Simulation summary

WHfO5 (space group Pmm2), biaxial ε_∥ = -1%, (001) plane
functional: r2SCAN meta-GGA
volume: 13.9 Å³/atom